r2SCAN+rVV10 predicts that Ba2CuHfS5 (space group Cmc21) has a V_zz(Cu) of -4.09 ×10²¹ V/m², an asymmetry parameter η of the Cu EFG tensor of 0.68, a Cu quadrupolar coupling magnitude of 21.8 MHz, a highest nuclear quadrupole resonance frequency of copper of 11.7 MHz, a V_zz(Hf) of -14.1 ×10²¹ V/m² and an asymmetry parameter η of the Hf EFG tensor of 0.60.
r2SCAN+SOC predicts that Li10AuN3 (space group P-6m2, no. 187) has a VB spin splitting of 7 meV and a conduction band spin-splitting energy of 0.00 meV.
r2SCAN gives Sr2Mg5Zn4 (space group C2/m, no. 12) a Sr 4d projected DOS at the Fermi level (states/eV per Sr atom) of 1.02 and a Zn 3d projected DOS at the Fermi level (states/eV per Zn atom) of 0.005.
r2SCAN gives Y4GaPS2 (space group P2/m, no. 10) an unscreened Drude plasma energy of 2.60 eV, a minimum unscreened ħω_p over polarizations of 2.52 eV, a ħω of the lowest plasmon of 16.44 eV, an absorptance averaged over the solar spectrum in the opaque limit of 58 %, a visible transmittance T_vis at a film thickness of 10 nm of 47 % and a spectral width of the hyperbolic regime of 0.00 eV.